| formula | system | method | remark | result |
|---|---|---|---|---|
| amorphous Al$_{2}$O$_{3}$ film surface with an areal OH density of 7.2/nm² | reaction O-H* + MoO2Cl2 → O-MoO2Cl* + HCl at a full inhibitor layer of hexafluoroacetylacetone (enol) (bound by Hhfac + OH* → C5HO2F6* + H2O; 2.7 per nm²), surface cell area 1.11 nm², p = 10 Pa | transition-state theory on optB88-vdW//r2SCAN+rVV10 | not checked against measurements; one patch of a glass that a learned potential made; the slab has a lower form; with estimated vibrations | log10(r$_{net}$ / s⁻¹) per site at 250 °C, competing reactions neglected -9.5; log10(r$_{net}$ / s⁻¹) per site at 400 °C, competing reactions neglected -7.6; log10(r$_{net}$ / s⁻¹) per site at 550 °C, competing reactions neglected -6.4 |
| amorphous SiO$_{2}$ film surface with an areal OH density of 4.1/nm² | reaction O-H* + ZnEt2 → O-ZnEt* + C2H6 (ZnEt2 = diethylzinc) at a full inhibitor layer of (dimethylamino)trimethylsilane (bound by SiMe3(NMe2) + H* → SiC3H9* + C2H7N; 2.8 per nm²), surface cell area 1.45 nm², p = 10 Pa | transition-state theory on optB88-vdW//r2SCAN+rVV10 | not checked against measurements; one patch of a glass that a learned potential made; the slab has a lower form; with estimated vibrations | log10(r$_{net}$ / s⁻¹) per site at 150 °C, competing reactions neglected -7.1; log10(r$_{net}$ / s⁻¹) per site at 250 °C, competing reactions neglected -6.0; log10(r$_{net}$ / s⁻¹) per site at 350 °C, competing reactions neglected -5.3 |